Crystal & Space group & Functional & Shortest Ag–Ga distance [Å] & Shortest Ga–Ga bond length [Å] & Shortest Ba–Ga distance [Å] \\
\hline
BaAgGa$_{3}$ & #107 & DFT-r2SCAN & 2.68 & 2.70 & 3.45 \\